According to r2SCAN meta-GGA, monoclinic Al8Mo2W (C2/m) has an enthalpy of formation of -0.31 eV atom⁻¹.

According to r2SCAN meta-GGA, Sr2Pd3AlSi4 (P-4m2) has an enthalpy of formation of -0.67 eV atom⁻¹.

According to r2SCAN meta-GGA, tetragonal Sn2ZnNi9 (P4/mmm) has an enthalpy of formation of -0.11 eV atom⁻¹.

According to r2SCAN meta-GGA, tetragonal AlRu5Ge4 (P4/mmm) has an enthalpy of formation of -0.35 eV atom⁻¹.

At the r2SCAN meta-GGA level, monoclinic Zn2Sr2Si (C2/m) shows an enthalpy of formation of -0.36 eV atom⁻¹.

At the r²SCAN+rVV10 level, triclinic C15H6F3NO6S (P-1) shows an enthalpy of formation of -0.48 eV atom⁻¹.

At the r2SCAN meta-GGA level, tetragonal ordered CeIr2Ge0.5Si1.5 (P-4m2) shows an enthalpy of formation of -1.06 eV atom⁻¹.

At the r2SCAN meta-GGA level, rhombohedral SnAlZn2Au4 (R-3m) shows an enthalpy of formation of -0.15 eV atom⁻¹.

According to r2SCAN meta-GGA, cubic Os4NdP12 (Im-3) has an enthalpy of formation of -0.68 eV atom⁻¹.

At the r2SCAN meta-GGA level, La3Mg3Zn8 (Immm) shows an enthalpy of formation of -0.33 eV atom⁻¹.

According to r²SCAN+rVV10, trigonal calcium antimonide (P-3m1) has an enthalpy of formation of -1.19 eV atom⁻¹. As measured, it has a formation enthalpy of -728 kJ/mol (hexagonal, 298 K).

At the r2SCAN meta-GGA level, orthorhombic GaZrPd2 (Pmmn) shows an enthalpy of formation of -0.76 eV atom⁻¹.

According to r2SCAN meta-GGA, orthorhombic ordered Hf0.5Zr0.5Sn2 (Amm2) has an enthalpy of formation of -0.31 eV atom⁻¹.

At the r2SCAN meta-GGA level, tetragonal PdY2La (P4/mmm) shows an enthalpy of formation of -0.42 eV atom⁻¹.

According to r2SCAN meta-GGA, tetragonal FeNbY2Si2 (P-4m2) has an enthalpy of formation of -0.60 eV atom⁻¹.

According to r2SCAN meta-GGA, trigonal Ga2ZnPt2Y (P-3m1) has an enthalpy of formation of -0.87 eV atom⁻¹.

According to r2SCAN meta-GGA, cubic Zn2MgSc (Fm-3m) has an enthalpy of formation of -0.33 eV atom⁻¹.

At the r2SCAN meta-GGA level, trigonal ordered Na0.5Li0.5TaSe2 (P-3m1) shows an enthalpy of formation of -1.12 eV atom⁻¹.

According to r2SCAN meta-GGA, orthorhombic Zr5Sc5As6 (Amm2) has an enthalpy of formation of -1.19 eV atom⁻¹.

At the r2SCAN meta-GGA level, tetragonal Al3CuMn2 (P4/mmm) shows an enthalpy of formation of -0.29 eV atom⁻¹.

At the r²SCAN+rVV10 level, triclinic C13H18O2 (P-1) shows an enthalpy of formation of -0.21 eV atom⁻¹.

According to r2SCAN meta-GGA, tetragonal Cu4Ni5 (I4/mmm) has an enthalpy of formation of 0.06 eV atom⁻¹.

According to r²SCAN+rVV10, RbK3S2 (Pmc21) has an enthalpy of formation of -1.26 eV atom⁻¹.

At the r2SCAN meta-GGA level, TiNb2Ir3 (Cmmm) shows an enthalpy of formation of -0.69 eV atom⁻¹.

At the r2SCAN meta-GGA level, monoclinic In2Sr8P (C2/m) shows an enthalpy of formation of -0.48 eV atom⁻¹.

At the r2SCAN meta-GGA level, trigonal RuSnBaO6 (P-31c) shows an enthalpy of formation of -1.75 eV atom⁻¹.

At the r2SCAN meta-GGA level, SmP3O9 (C2221) shows an enthalpy of formation of -2.72 eV atom⁻¹.

At the r2SCAN meta-GGA level, Cu6Au5Ge (Immm) shows an enthalpy of formation of -0.01 eV atom⁻¹.

According to r2SCAN meta-GGA, tetragonal In4Rh5Fe (P4/mmm) has an enthalpy of formation of -0.45 eV atom⁻¹.

According to r²SCAN+rVV10, monoclinic RhGeSe4 (C2/m) has an enthalpy of formation of -0.38 eV atom⁻¹.

At the r2SCAN meta-GGA level, orthorhombic Al5Au3Sc2 (Cmc2_1) shows an enthalpy of formation of -0.67 eV atom⁻¹.

At the r2SCAN meta-GGA level, tetragonal IrRhBaB2 (I-4m2) shows an enthalpy of formation of -0.60 eV atom⁻¹.